Relaxed structures from a DFT study of these cases:
- the reaction Ca(tfac)* + Htfac(g) → Ca(tfac)2* + H* (on O) (tfac = trifluoroacetylacetonate) at a top Ca atom (originally bonded to 5 O) on bare CaO(100)
- the reaction Ca(tfac)2* + 2 H* (on O) → Ca vacancy holding 2 H + Ca(tfac)2(g) (tfac = trifluoroacetylacetonate) at a top Ca atom (originally bonded to 5 O) on bare CaO(100)
- the reaction Ca* + 2 Htfac(g) → Ca vacancy holding 2 H + Ca(tfac)2(g) (tfac = trifluoroacetylacetonate) at a top Ca atom (originally bonded to 5 O) on bare CaO(100)
- the etch reaction CaO(s) + 2 Htfac(g) → Ca(tfac)2(g) + H2O(g) (tfac = trifluoroacetylacetonate) of bulk CaO (Fm-3m)
- a top Ca atom (originally bonded to 5 O) carrying 1 tfac (the surface has 1 H on its O atoms; tfac = trifluoroacetylacetonate) on bare CaO(100)
- a top Ca atom (originally bonded to 5 O) carrying 2 tfac (the surface has 2 H on its O atoms; tfac = trifluoroacetylacetonate) on bare CaO(100)

They can include metastable forms and reference structures, such as a clean host or a free molecule. Learned potentials proposed many of the starting structures, and made any amorphous part.

A slab (C10Ca48F6H10O52), relaxed in r2SCAN+rVV10 with the first 24 atoms held:
126
Lattice="12.1866 0 0 4.6871 11.2492 0 0 0 27.5" pbc="T T F"
O 0 0.001 6.023
Ca 9.844 0.47 6
O 7.499 0.938 6.024
Ca 5.157 1.407 6
O 2.812 1.876 6.024
Ca 12.656 2.345 6
O 10.311 2.813 6.023
Ca 7.969 3.282 6
O 5.623 3.75 6.023
Ca 3.282 4.218 6.001
O 13.123 4.688 6.023
Ca 10.781 5.157 6.001
O 8.436 5.625 6.024
Ca 6.093 6.094 6
O 3.749 6.563 6.024
Ca 13.593 7.032 6
O 11.249 7.5 6.023
Ca 8.906 7.969 6
O 6.562 8.437 6.024
Ca 4.219 8.906 6.001
O 14.061 9.375 6.024
Ca 11.718 9.844 6
O 9.374 10.313 6.023
Ca 7.031 10.781 6
O 9.842 0.471 8.35
O 5.16 1.41 8.341
O 12.654 2.347 8.347
O 3.283 4.22 8.347
O 6.096 6.092 8.345
O 13.588 7.029 8.349
O 8.906 7.965 8.346
O 4.215 8.907 8.343
O 11.718 9.843 8.35
O 7.031 10.783 8.342
Ca 12.185 0.001 8.362
Ca 7.499 0.936 8.369
Ca 2.816 1.873 8.36
Ca 10.314 2.807 8.368
O 7.972 3.284 8.369
Ca 5.628 3.75 8.364
Ca 13.125 4.689 8.363
O 10.777 5.154 8.362
Ca 8.434 5.629 8.367
Ca 3.748 6.565 8.363
Ca 11.248 7.503 8.366
Ca 6.563 8.439 8.361
Ca 14.058 9.375 8.364
Ca 9.375 10.313 8.364
Ca 12.662 2.339 10.748
Ca 3.289 4.215 10.73
Ca 10.765 5.155 10.736
O 6.554 8.447 10.749
Ca 4.214 8.907 10.734
Ca 7.042 10.788 10.737
Ca 9.832 0.467 10.762
O 7.507 0.947 10.783
Ca 5.168 1.407 10.758
O 2.814 1.88 10.754
O 10.311 2.813 10.792
Ca 7.982 3.283 10.754
O 5.641 3.758 10.782
O 13.122 4.686 10.779
O 8.44 5.614 10.808
Ca 6.104 6.097 10.751
O 3.744 6.564 10.758
Ca 13.572 7.033 10.761
O 11.242 7.488 10.782
Ca 8.912 7.968 10.759
O 14.058 9.37 10.768
Ca 11.709 9.841 10.755
O 9.376 10.315 10.762
O 4.687 11.247 10.762
O 5.141 1.433 13.044
O 10.816 5.118 13.033
O 9.856 0.437 13.092
Ca 2.82 1.848 13.142
O 12.691 2.333 13.074
O 8.027 3.258 13.099
Ca 5.528 3.768 13.144
O 3.286 4.231 13.068
Ca 13.23 4.67 13.11
O 6.067 6.128 13.059
Ca 3.752 6.591 13.098
O 13.591 7.018 13.094
O 8.863 8.001 13.052
Ca 6.544 8.476 13.092
O 4.216 8.908 13.078
Ca 14.077 9.364 13.123
O 11.716 9.83 13.078
O 7.024 10.782 13.069
Ca 4.71 11.22 13.109
Ca 7.467 0.829 13.218
Ca 10.419 2.671 13.217
Ca 11.252 7.592 13.231
Ca 9.347 10.319 13.15
Ca 8.348 5.78 13.289
H 10.741 5.132 14.007
H 7.945 3.342 14.067
O 10.372 3.697 15.348
O 7.474 4.667 15.325
O 10.486 6.541 15.255
O 7.062 1.759 15.406
F 9.857 11.166 15.626
F 3.645 1.467 15.732
C 5.967 2.186 15.822
H 5.779 6.656 15.753
C 6.401 4.653 15.974
C 5.583 3.499 16.128
C 4.891 1.12 16.162
C 10.228 6.366 16.476
H 4.618 3.632 16.6
C 10.088 3.893 16.555
C 5.937 5.951 16.576
F 8.901 8.292 16.829
H 8.798 2.287 17.008
F 11.048 8.536 16.99
C 10.05 5.177 17.163
H 5.028 5.859 17.167
H 6.74 6.357 17.193
C 10.038 7.685 17.242
H 10.498 1.923 17.253
C 9.738 2.695 17.391
F 4.795 0.941 17.486
H 9.818 5.232 18.216
H 9.632 2.925 18.449
F 9.95 7.547 18.574

A slab (C10Ca48F6H10O52), relaxed in r2SCAN+rVV10 with the first 24 atoms held:
126
Lattice="12.1866 0 0 4.6871 11.2492 0 0 0 27.5" pbc="T T F"
O 0 0.001 6.023
Ca 9.844 0.47 6
O 7.499 0.938 6.024
Ca 5.157 1.407 6
O 2.812 1.876 6.024
Ca 12.656 2.345 6
O 10.311 2.813 6.023
Ca 7.969 3.282 6
O 5.623 3.75 6.023
Ca 3.282 4.218 6.001
O 13.123 4.688 6.023
Ca 10.781 5.157 6.001
O 8.436 5.625 6.024
Ca 6.093 6.094 6
O 3.749 6.563 6.024
Ca 13.593 7.032 6
O 11.249 7.5 6.023
Ca 8.906 7.969 6
O 6.562 8.437 6.024
Ca 4.219 8.906 6.001
O 14.061 9.375 6.024
Ca 11.718 9.844 6
O 9.374 10.313 6.023
Ca 7.031 10.781 6
O 9.841 0.473 8.348
O 5.16 1.412 8.342
O 12.652 2.348 8.348
O 3.283 4.219 8.347
O 6.098 6.091 8.348
O 13.587 7.03 8.341
O 8.907 7.963 8.349
O 4.217 8.907 8.34
O 11.717 9.842 8.347
O 7.031 10.783 8.34
Ca 0 0.001 8.361
Ca 7.497 0.938 8.367
Ca 2.817 1.876 8.36
Ca 10.315 2.809 8.368
O 7.973 3.285 8.373
Ca 5.625 3.752 8.366
Ca 13.125 4.69 8.367
O 10.776 5.153 8.373
Ca 8.435 5.629 8.372
Ca 3.75 6.563 8.363
Ca 11.247 7.501 8.366
Ca 6.563 8.437 8.36
Ca 14.059 9.371 8.359
Ca 9.374 10.312 8.363
Ca 9.831 0.449 10.749
Ca 12.679 2.348 10.748
Ca 3.282 4.221 10.742
O 6.557 8.446 10.748
Ca 4.209 8.903 10.731
Ca 11.716 9.844 10.743
Ca 7.038 10.789 10.731
O 12.186 0.002 10.758
O 7.507 0.948 10.78
Ca 5.165 1.414 10.756
O 2.812 1.879 10.755
O 10.312 2.813 10.807
Ca 7.97 3.291 10.757
O 5.645 3.758 10.79
O 13.112 4.685 10.78
Ca 10.772 5.159 10.757
O 8.446 5.612 10.819
Ca 6.103 6.093 10.763
O 3.748 6.562 10.754
Ca 13.584 7.026 10.756
O 11.236 7.484 10.79
Ca 8.903 7.959 10.762
O 14.059 9.377 10.755
O 9.376 10.314 10.753
O 5.136 1.429 13.041
O 13.581 7.059 13.041
O 9.855 0.446 13.085
Ca 2.818 1.85 13.143
O 12.673 2.324 13.084
Ca 10.415 2.658 13.11
O 8.055 3.241 13.118
O 3.3 4.219 13.06
O 10.786 5.059 13.117
O 6.063 6.138 13.071
Ca 3.75 6.594 13.12
O 8.876 8.015 13.069
Ca 6.535 8.479 13.08
O 4.222 8.914 13.064
Ca 14.083 9.36 13.142
O 11.711 9.826 13.06
Ca 9.346 10.325 13.118
O 7.023 10.781 13.064
Ca 4.711 11.215 13.105
Ca 7.465 0.82 13.208
Ca 5.524 3.769 13.166
Ca 13.247 4.675 13.208
Ca 11.271 7.6 13.167
Ca 8.329 5.789 13.372
H 7.888 3.319 14.077
H 10.779 5.246 14.076
O 7.324 4.555 15.311
O 9.861 6.252 15.302
O 7.018 1.673 15.402
O 12.635 5.42 15.403
F 2.904 6.385 15.578
F 9.866 11.028 15.576
F 3.615 1.281 15.751
C 5.914 2.061 15.831
C 12.702 6.586 15.835
F 14.308 8.407 15.754
H 8.594 8.456 15.942
C 6.289 4.517 16.019
H 5.825 6.588 15.975
C 10.292 7.189 16.016
C 4.871 0.961 16.155
C 5.49 3.353 16.168
C 14.119 7.125 16.158
C 11.673 7.475 16.173
H 4.531 3.454 16.66
C 5.863 5.782 16.712
C 9.284 8.072 16.698
H 11.949 8.397 16.668
H 4.905 5.695 17.219
H 9.731 8.897 17.247
H 6.632 6.042 17.442
H 8.702 7.454 17.385
F 4.798 0.729 17.474
F 14.362 7.102 17.476

A slab (C10Ca48F6H10O52), relaxed in r2SCAN+rVV10 with the first 24 atoms held:
126
Lattice="12.1866 0 0 4.6871 11.2492 0 0 0 27.5" pbc="T T F"
O 0 0.001 6.023
Ca 9.844 0.47 6
O 7.499 0.938 6.024
Ca 5.157 1.407 6
O 2.812 1.876 6.024
Ca 12.656 2.345 6
O 10.311 2.813 6.023
Ca 7.969 3.282 6
O 5.623 3.75 6.023
Ca 3.282 4.218 6.001
O 13.123 4.688 6.023
Ca 10.781 5.157 6.001
O 8.436 5.625 6.024
Ca 6.093 6.094 6
O 3.749 6.563 6.024
Ca 13.593 7.032 6
O 11.249 7.5 6.023
Ca 8.906 7.969 6
O 6.562 8.437 6.024
Ca 4.219 8.906 6.001
O 14.061 9.375 6.024
Ca 11.718 9.844 6
O 9.374 10.313 6.023
Ca 7.031 10.781 6
O 9.841 0.473 8.348
O 5.16 1.412 8.341
O 12.652 2.348 8.348
O 3.283 4.219 8.347
O 6.098 6.091 8.348
O 13.587 7.03 8.341
O 8.907 7.963 8.347
O 4.217 8.907 8.34
O 11.717 9.842 8.347
O 7.031 10.783 8.34
Ca 0 0.001 8.361
Ca 7.498 0.938 8.367
Ca 2.817 1.876 8.359
Ca 10.315 2.809 8.368
O 7.973 3.285 8.372
Ca 5.625 3.753 8.366
Ca 13.124 4.69 8.367
O 10.776 5.153 8.373
Ca 8.435 5.629 8.371
Ca 3.75 6.563 8.363
Ca 11.247 7.501 8.366
Ca 6.563 8.437 8.361
Ca 14.059 9.371 8.359
Ca 9.374 10.312 8.363
Ca 9.83 0.449 10.748
Ca 12.678 2.348 10.748
Ca 3.281 4.221 10.741
O 6.557 8.446 10.747
Ca 4.209 8.903 10.73
Ca 11.716 9.843 10.742
Ca 7.038 10.789 10.73
O 12.186 0.002 10.758
O 7.507 0.948 10.779
Ca 5.165 1.413 10.755
O 2.812 1.879 10.754
O 10.311 2.814 10.807
Ca 7.97 3.291 10.756
O 5.644 3.758 10.789
O 13.112 4.685 10.779
Ca 10.771 5.16 10.756
O 8.446 5.612 10.815
Ca 6.104 6.093 10.762
O 3.748 6.562 10.753
Ca 13.583 7.026 10.756
O 11.235 7.484 10.789
Ca 8.904 7.959 10.762
O 14.059 9.377 10.755
O 9.376 10.315 10.753
O 5.136 1.43 13.041
O 13.58 7.059 13.041
O 9.855 0.446 13.084
Ca 2.818 1.85 13.141
O 12.672 2.325 13.085
Ca 10.414 2.659 13.11
O 8.052 3.24 13.117
O 3.299 4.218 13.06
O 10.784 5.059 13.119
O 6.062 6.138 13.072
Ca 3.75 6.594 13.116
O 8.875 8.016 13.066
Ca 6.536 8.48 13.079
O 4.222 8.914 13.064
Ca 14.083 9.36 13.144
O 11.711 9.827 13.061
Ca 9.346 10.326 13.117
O 7.023 10.781 13.064
Ca 4.711 11.215 13.104
Ca 7.465 0.82 13.208
Ca 5.522 3.768 13.162
Ca 13.246 4.676 13.208
Ca 11.271 7.601 13.171
Ca 8.329 5.791 13.374
H 7.889 3.321 14.076
H 10.782 5.249 14.076
O 7.345 4.553 15.312
O 9.864 6.27 15.299
O 7.023 1.67 15.405
O 12.631 5.433 15.398
F 2.906 6.388 15.578
F 9.861 11.036 15.574
F 3.617 1.296 15.749
F 14.317 8.416 15.737
C 5.921 2.065 15.831
C 12.704 6.602 15.825
H 5.768 6.567 15.905
C 6.303 4.521 16.01
C 10.297 7.208 16.01
H 8.571 8.444 15.963
C 14.122 7.136 16.149
C 4.871 0.971 16.152
C 5.502 3.36 16.164
C 11.678 7.495 16.161
H 4.542 3.466 16.651
C 5.868 5.798 16.675
C 9.292 8.087 16.704
H 11.957 8.419 16.652
H 4.936 5.704 17.228
H 9.742 8.93 17.223
H 6.662 6.117 17.353
H 8.745 7.473 17.422
F 4.797 0.738 17.471
F 14.361 7.123 17.469

A slab (C10Ca48F6H10O52), relaxed in r2SCAN+rVV10 with the first 24 atoms held:
126
Lattice="12.1866 0 0 4.6871 11.2492 0 0 0 27.5" pbc="T T F"
O 0 0.001 6.023
Ca 9.844 0.47 6
O 7.499 0.938 6.024
Ca 5.157 1.407 6
O 2.812 1.876 6.024
Ca 12.656 2.345 6
O 10.311 2.813 6.023
Ca 7.969 3.282 6
O 5.623 3.75 6.023
Ca 3.282 4.218 6.001
O 13.123 4.688 6.023
Ca 10.781 5.157 6.001
O 8.436 5.625 6.024
Ca 6.093 6.094 6
O 3.749 6.563 6.024
Ca 13.593 7.032 6
O 11.249 7.5 6.023
Ca 8.906 7.969 6
O 6.562 8.437 6.024
Ca 4.219 8.906 6.001
O 14.061 9.375 6.024
Ca 11.718 9.844 6
O 9.374 10.313 6.023
Ca 7.031 10.781 6
O 9.841 0.472 8.347
O 5.16 1.41 8.347
O 12.655 2.346 8.348
O 6.098 6.092 8.35
O 13.589 7.029 8.342
O 8.907 7.965 8.346
O 4.217 8.906 8.343
O 11.717 9.843 8.347
O 7.031 10.783 8.344
Ca 0 0.001 8.362
Ca 7.499 0.938 8.363
Ca 2.814 1.878 8.363
Ca 10.316 2.809 8.367
O 7.972 3.285 8.364
Ca 5.623 3.753 8.367
O 3.282 4.219 8.35
Ca 13.127 4.688 8.368
O 10.776 5.155 8.368
Ca 8.434 5.63 8.368
Ca 3.749 6.562 8.365
Ca 11.25 7.498 8.364
Ca 6.56 8.436 8.361
Ca 14.062 9.372 8.361
Ca 9.373 10.316 8.362
Ca 9.845 0.463 10.749
Ca 7.974 3.295 10.739
Ca 8.903 7.966 10.747
Ca 4.208 8.901 10.739
Ca 11.72 9.837 10.733
Ca 7.031 10.786 10.733
O 7.502 0.943 10.782
Ca 5.162 1.426 10.759
O 2.817 1.876 10.765
Ca 12.66 2.352 10.759
O 10.31 2.815 10.793
O 5.638 3.754 10.78
Ca 3.287 4.223 10.757
O 13.115 4.685 10.78
Ca 10.778 5.145 10.75
O 8.446 5.621 10.812
Ca 6.09 6.085 10.766
O 3.75 6.56 10.766
Ca 13.588 7.022 10.758
O 11.238 7.49 10.782
O 6.556 8.445 10.752
O 14.057 9.376 10.755
O 9.376 10.319 10.755
O 4.689 11.247 10.763
O 7.985 3.263 13.041
O 13.579 7.058 13.041
O 9.837 0.435 13.072
Ca 7.473 0.841 13.118
O 5.164 1.398 13.085
Ca 2.811 1.853 13.119
O 12.68 2.318 13.079
O 3.291 4.214 13.082
O 10.781 5.093 13.088
O 6.085 6.137 13.081
Ca 3.748 6.59 13.146
O 8.888 8.01 13.055
Ca 6.536 8.47 13.089
O 4.222 8.911 13.073
Ca 14.084 9.36 13.143
O 11.708 9.848 13.07
Ca 9.348 10.322 13.098
O 7.029 10.781 13.077
Ca 4.704 11.219 13.114
Ca 10.406 2.66 13.221
Ca 5.536 3.772 13.239
Ca 13.234 4.671 13.213
Ca 11.274 7.599 13.151
Ca 8.346 5.771 13.257
H 7.978 3.298 14.018
H 10.74 5.2 14.057
O 9.448 3.058 15.343
O 6.684 3.837 15.333
O 9.669 6.109 15.315
O 12.512 5.398 15.374
F 2.752 6.423 15.644
C 12.533 6.558 15.821
H 8.433 8.387 15.837
F 14.091 8.425 15.752
C 10.09 7.082 15.987
C 11.464 7.41 16.138
C 13.928 7.142 16.177
C 9.304 3.405 16.536
C 6.916 4.088 16.546
C 9.063 7.974 16.631
H 11.705 8.339 16.638
F 11.605 2.806 16.763
H 5.576 5.686 16.943
C 8.158 3.869 17.178
H 4.889 4.098 17.219
H 9.493 8.781 17.22
C 5.794 4.694 17.349
H 8.424 7.356 17.266
C 10.568 3.324 17.425
F 14.124 7.155 17.502
F 10.932 4.539 17.879
H 8.244 4.113 18.228
H 6.024 4.785 18.408
F 10.354 2.549 18.511

A slab (C10Ca48F6H10O52), relaxed in r2SCAN+rVV10 with the first 24 atoms held:
126
Lattice="12.1866 0 0 4.6871 11.2492 0 0 0 27.5" pbc="T T F"
O 0 0.001 6.023
Ca 9.844 0.47 6
O 7.499 0.938 6.024
Ca 5.157 1.407 6
O 2.812 1.876 6.024
Ca 12.656 2.345 6
O 10.311 2.813 6.023
Ca 7.969 3.282 6
O 5.623 3.75 6.023
Ca 3.282 4.218 6.001
O 13.123 4.688 6.023
Ca 10.781 5.157 6.001
O 8.436 5.625 6.024
Ca 6.093 6.094 6
O 3.749 6.563 6.024
Ca 13.593 7.032 6
O 11.249 7.5 6.023
Ca 8.906 7.969 6
O 6.562 8.437 6.024
Ca 4.219 8.906 6.001
O 14.061 9.375 6.024
Ca 11.718 9.844 6
O 9.374 10.313 6.023
Ca 7.031 10.781 6
O 9.843 0.472 8.347
O 5.156 1.404 8.345
O 12.654 2.348 8.347
O 7.97 3.286 8.348
O 3.278 4.219 8.346
O 6.097 6.094 8.344
O 13.59 7.031 8.346
O 4.221 8.906 8.346
O 11.717 9.843 8.349
O 7.032 10.777 8.342
Ca 0.002 0.004 8.364
Ca 7.5 0.939 8.365
Ca 2.809 1.872 8.364
Ca 10.311 2.811 8.366
Ca 5.626 3.747 8.361
Ca 13.124 4.685 8.364
O 10.778 5.161 8.362
Ca 8.433 5.623 8.366
Ca 3.75 6.562 8.361
Ca 11.254 7.505 8.366
O 8.908 7.965 8.367
Ca 6.562 8.438 8.365
Ca 14.06 9.379 8.363
Ca 9.375 10.314 8.366
Ca 5.154 1.4 10.745
Ca 3.284 4.209 10.735
Ca 10.77 5.16 10.736
Ca 6.096 6.091 10.747
Ca 13.593 7.034 10.744
Ca 8.919 7.966 10.748
Ca 4.216 8.915 10.737
O 12.182 0.001 10.763
Ca 9.846 0.479 10.753
O 7.501 0.939 10.768
O 2.812 1.876 10.764
Ca 12.644 2.342 10.764
O 10.31 2.825 10.778
Ca 7.976 3.28 10.76
O 5.617 3.746 10.753
O 13.119 4.691 10.781
O 8.442 5.635 10.808
O 3.749 6.561 10.753
O 11.248 7.499 10.79
O 6.573 8.428 10.78
O 14.065 9.379 10.764
Ca 11.714 9.85 10.764
O 9.377 10.3 10.779
Ca 7.036 10.778 10.755
O 10.793 5.181 13.034
O 7.007 10.762 13.042
O 9.848 0.46 13.085
Ca 7.501 0.946 13.134
O 5.154 1.422 13.069
Ca 2.799 1.857 13.143
O 12.663 2.357 13.079
O 7.934 3.276 13.067
Ca 5.588 3.72 13.101
O 3.278 4.212 13.081
Ca 13.216 4.659 13.123
O 6.059 6.082 13.059
Ca 3.747 6.561 13.095
O 13.63 7.027 13.065
O 8.966 7.974 13.092
Ca 6.461 8.465 13.137
O 4.214 8.907 13.071
Ca 14.1 9.402 13.116
O 11.741 9.866 13.091
Ca 0.015 0.011 13.151
Ca 10.297 2.719 13.233
Ca 8.295 5.529 13.243
Ca 11.405 7.589 13.221
Ca 9.39 10.42 13.211
H 10.774 5.179 14.011
H 8.862 7.909 14.061
O 10.275 3.868 15.313
O 8.025 6.839 15.333
O 11.102 6.608 15.351
O 8.685 9.714 15.404
F 2.903 0.862 15.644
F 5.606 11.217 15.732
H 5.668 5.65 15.779
C 7.51 9.706 15.823
C 7.032 7.245 15.983
C 6.681 8.617 16.127
C 6.888 11.086 16.168
C 10.067 4.155 16.521
C 6.135 6.206 16.598
C 10.753 6.539 16.556
H 5.736 8.841 16.605
F 8.228 2.692 16.805
H 10.083 8.502 16.953
F 10.199 1.883 17.196
C 10.283 5.354 17.181
H 6.751 5.499 17.157
H 5.365 6.621 17.246
C 9.447 2.991 17.312
H 11.796 8.261 17.252
C 10.813 7.801 17.369
F 2.17 0.029 17.493
H 10.03 5.404 18.229
H 10.604 7.641 18.425
F 9.28 3.231 18.621

A molecule (C10CaF6H8O4), relaxed in r2SCAN+rVV10:
29
C10CaF6H8O4
Ca -0.005 0.062 -0.033
O 0.397 0.094 -2.224
C 1.356 -0.392 -2.882
C 1.242 -0.134 -4.394
F 2.257 -0.648 -5.108
F 0.104 -0.666 -4.87
F 1.206 1.186 -4.636
C 2.456 -1.103 -2.417
C 2.679 -1.408 -1.054
C 3.908 -2.183 -0.677
O 1.907 -1.069 -0.115
H 3.181 -1.442 -3.14
H 3.607 -3.089 -0.149
H 4.497 -1.591 0.027
H 4.524 -2.448 -1.533
O -0.46 1.772 1.322
C -1.405 1.931 2.141
C -1.339 3.276 2.884
F -2.343 3.461 3.757
F -1.376 4.291 2.006
F -0.187 3.371 3.567
C -2.452 1.066 2.437
C -2.628 -0.197 1.827
C -3.807 -1.037 2.227
O -1.855 -0.677 0.951
H -3.173 1.379 3.176
H -4.439 -1.195 1.35
H -4.397 -0.589 3.021
H -3.452 -2.021 2.539
